Simulation summary

We ran r²SCAN+rVV10 shifted to the HSE06 gap on Cs1 Se2 Sm1 in R-3m and found that its long-wavelength index of refraction is 2.29, its high-frequency dielectric constant is 5.22, its real refractive index (589 nm) is 2.44, its birefringence Δn at long wavelengths is 0.084, its double refraction for 589 nm light is 0.120 and its V_d is 10.
We ran r²SCAN+U on Na3 Ni1 O6 Tl2 in C2/m and found that its m_e* (DOS) is 7.2 mₑ, its conduction band effective density of states N_c at 300 K is 4.9e+20 cm^-3, its energy of the next same-spin conduction band above the lowest conduction band is 0.96 eV, its hole mass is 4.5 mₑ, its hole DOS effective mass is 3.9 mₑ and its effective density of states in the valence band at 300 K is 1.9e+20 cm^-3.
When K3 Mo3 O12 Sc1 in Pca2₁ is calculated with r²SCAN + spin-orbit coupling, the spin-splitting energy ΔE (VB) is 0.00 meV and the spin splitting of the conduction band is 2 meV.
We ran r²SCAN + spin-orbit coupling on F30 S1 Sr7 Y6 in R-3 and found that its spin-splitting energy ΔE (VB) is 0.00 meV, its spin-splitting parameter α of the valence band is 0.00 eV Å, its spin splitting of the conduction band is 0.00 meV and its k-linear conduction-band spin-splitting coefficient is 0.00 eV Å.
We ran DFT (r2SCAN) on Mn1 N1 O1 Si1 in Pca2₁ and found that its logarithmic volume derivative of the magnetic moment is 0.62 and its bulk modulus of elasticity is 77.3 GPa.
When Fe1 Si1 Y1 in Pnma is calculated with DFT (r2SCAN), the ρ × λ (worst axis) is 68.8 ×10⁻¹⁶ Ω m².
We ran r²SCAN+rVV10 on Al2 Na2 S3 Te1 in C2 and found that its valence-band separation E_v1 − E_v2 is 0.12 eV.
When Mg2 N4 Re1 Sr1 in Pmn2₁ is calculated with hybrid DFT (HSE06), the max. abs. magnetic moment per Re atom (within atomic spheres) is 0.37 Bohr magnetons.
We ran r²SCAN+rVV10 shifted to the HSE06 gap on C₁₀H₁₀FeN₁₂O₂ in P2₁/c and found that its calculated E_onset − E_g is 0.15 eV, its photon energy hν at the 10 per micron onset of direct absorption is 3.01 eV, its direct-transition absorption coefficient α(589 nm) is 0.00 per μm and its limiting efficiency of a 0.5-micrometre-thick solar cell based on the direct absorption spectrum is 7.2 %.
We ran hybrid DFT (HSE06) on Cr1 Rb1 Te2 in P-3m1 and found that its calculated direct band gap is 1.63 eV and its calculated energy gap including spin-orbit interaction is 0.63 eV.
When P3 Sb1 Se2 Y6 in C2/m is calculated with DFT (r2SCAN), the 4d-projected local density of states at the Fermi level per eV per yttrium atom is 0.50, the 5s-projected local density of states at the Fermi level per eV per antimony atom is 0.002, the 5p-projected local density of states at the Fermi level per eV per antimony atom is 0.12, the 3p-projected local density of states at the Fermi level per eV per phosphorus atom is 0.066 and the 4p-projected local density of states at the Fermi level per eV per selenium atom is 0.074.
When Nb2 S4 Se2 Ta1 in P3m1 is calculated with r²SCAN+rVV10, the V/N is 21.2 Å^3/atom.
When C₁₀H₁₀O₄ in P-1 is calculated with hybrid DFT (HSE06), the calculated direct band gap is 5.99 eV and the calculated energy gap including spin-orbit interaction is 5.97 eV.
We ran r²SCAN+U on Ce1 Lu1 O3 in Pnma and found that its Ce local moment is 0.94 Bohr magnetons.
We ran DFT (r2SCAN) on Cu2U3S7 in P63 and found that its U-site μ_spin magnitude (incl. SOC) is 1.80 Bohr magnetons and its total spin moment (SOC included) is 5.65 μB per formula unit.
When Sc10RuAl3 in P63/mmc is calculated with DFT (r2SCAN), the density of states at the Fermi level is 0.73 per eV per atom.
We ran r²SCAN+rVV10 on Ag1 Bi1 Se3 in Cmcm and found that its interband part of Im ε(ω) at a photon energy of 0.5 eV is 21, its interband part of Im ε(ω) at a photon energy of 0.75 eV is 21, its interband part of Im ε(ω) at a photon energy of 1 eV is 16, its interband part of Im ε(ω) at a photon energy of 1.25 eV is 20, its interband part of Im ε(ω) at a photon energy of 1.5 eV is 19 and its interband part of Im ε(ω) at a photon energy of 2 eV is 13.
When C₂₁H₁₆FN in P-1 is calculated with r²SCAN+rVV10, the m_e* (DOS) is 7.1 mₑ, the conduction band effective density of states N_c at 300 K is 4.7e+20 cm^-3, the E_CB2 − E_CB1 is 0.00 eV, the hole mass is 7.1 mₑ, the hole DOS effective mass is 6.3 mₑ and the effective density of states in the valence band at 300 K is 4e+20 cm^-3.
We ran DFT (r2SCAN) on La2 Mg1 Pt4 Sb3 in P-4m2 and found that its number of 5d electrons per lanthanum atom in filled states is 2.2, its occupied La 5d band centre relative to E_F is -2.55 eV, its number of 4f electrons per lanthanum atom in filled states is 0.2, its occupied La 4f band centre relative to E_F is -1.97 eV, its number of 5d electrons per platinum atom in filled states is 9.2 and its occupied Pt 5d band centre relative to E_F is -3.59 eV.
When In1 Zn1 in P2₁/m is calculated with DFT (r2SCAN), the ρ × λ (worst axis) is 11.8 ×10⁻¹⁶ Ω m².
When C15 NbCr2 in Fd-3m is calculated with DFT (r2SCAN), the interband part of Im ε(ω) at a photon energy of 0.5 eV is 55, the interband part of Im ε(ω) at a photon energy of 0.75 eV is 33, the interband part of Im ε(ω) at a photon energy of 1 eV is 31, the interband part of Im ε(ω) at a photon energy of 1.25 eV is 36, the interband part of Im ε(ω) at a photon energy of 1.5 eV is 39 and the interband part of Im ε(ω) at a photon energy of 2 eV is 47.
When O8 P2 Rb1 V1 in P2₁/c is calculated with DFT (r2SCAN), the formation energy relative to the convex hull is 0.0 meV per atom, the cohesive energy per atom is 5.36 eV/atom and the density ρ is 3.06 g/cm³.
When Rb2BrClF8 in Immm is calculated with DFT (r2SCAN), the electric field gradient V_zz at Rb is -2.32 ×10²¹ V/m², the quadrupole asymmetry parameter for rubidium is 0.44, the absolute value of eQV_zz/h at the rubidium nucleus is 7.48 MHz, the frequency of the uppermost Rb NQR line is 3.86 MHz, the electric field gradient V_zz at Br is -157 ×10²¹ V/m² and the quadrupole asymmetry parameter for bromine is 0.01.
We ran DFT (r2SCAN) on La2 Mg1 Zn1 in P4/mmm and found that its elastic constant C11 is 56.8 GPa, its elastic constant C12 is 36.7 GPa, its elastic constant C13 is 32.3 GPa, its elastic constant C33 is 49.6 GPa, its elastic constant C44 is 36.4 GPa and its elastic constant C66 is 33.5 GPa.
When Ag1 Co1 F4 in Cmmm is calculated with r²SCAN+U, the m_e* (DOS) is 9.8 mₑ, the conduction band effective density of states N_c at 300 K is 7.7e+20 cm^-3, the energy of the next same-spin conduction band above the lowest conduction band is 0.36 eV, the hole mass is 3.4 mₑ, the hole DOS effective mass is 3.5 mₑ and the effective density of states in the valence band at 300 K is 1.6e+20 cm^-3.
In experiments on Ag2 Cr1 O4 (phase not stated), the band gap is 1.8 eV (approximate value). When Ag2 Cr1 O4 in Fd-3m is calculated with hybrid DFT (HSE06), the calculated electronic band gap is 2.50 eV.
When Ag7 Au3 Zn1 in P3m1 is calculated with DFT (r2SCAN), the real permittivity ε′ at 633 nm is -18 and the ε″(633 nm) is 5.8.
When SrCaRh in Cmce is calculated with DFT (r2SCAN), the ω_p is 2.15 eV, the √⟨v_F²⟩ is 3.73 ×10⁵ m/s, the ρ·λ is 43.6 ×10⁻¹⁶ Ω m², the lowest plasma frequency ω_p is 1.96 eV, the max. plasma freq. is 2.41 eV and the ρ_0λ along the best axis is 37.5 ×10⁻¹⁶ Ω m².
We ran r²SCAN+U on Al1 Li5 Ni4 O10 in P1 and found that its V/N is 8.3 Å^3/atom.
When In2 La2 Sc1 in C2/m is calculated with DFT (r2SCAN), the average atomic basin volume of lanthanum from Bader analysis is 29.1 Å³, the average atomic basin volume of scandium from Bader analysis is 15.9 Å³ and the average atomic basin volume of indium from Bader analysis is 41.2 Å³.
We ran r²SCAN+U on K2Ni(NO3)4 in Cc and found that its VB1–VB2 splitting in the spin channel of the VBM is 0.00 eV and its energy distance to the opposite-spin VBM is 0.18 eV.
When Co1 O1 in R-3m is calculated with r²SCAN+U shifted to the HSE06 gap, the photon energy hν at the 10 per micron onset of direct absorption is 4.59 eV, the direct-transition absorption coefficient α(589 nm) is 0.00 per μm and the limiting efficiency of a 0.5-micrometre-thick solar cell based on the direct absorption spectrum is 0.0 %.